LDA run on Ba₂SrPBi [P4/mmm] finished: formation energy = -0.99 eV per atom